Calculated properties

compound & system & method & remark & result \\
\hline
reaction Rh(EtCp)(cod)* + O* → Rh(cyclo[CH2CH2CHCHCH2CHCHCH])(EtCp)* + OH* on Rh(100) & cod: 1,5-cyclooctadiene & RPBE//rev-vdW-DF2 & this method puts whole depositions too far uphill; an adsorbed state has a lower form, perhaps behind a barrier; a bond is so stretched that an adsorbate may be little more than its pieces & reaction energy with each species adsorbed separately -0.91 eV \\
isolated aluminum adatom on the (111) surface of gold subjected to 1.5% tensile biaxial strain & - & GGA-PBEsol & the same calculation in r2SCAN+rVV10 missed its lab check on metal adatoms; the adatom is metastable, as it's lower once it enters or rearranges the surface & energy change on adsorbing an isolated atom on the surface (negative if bound) -3.838 eV \\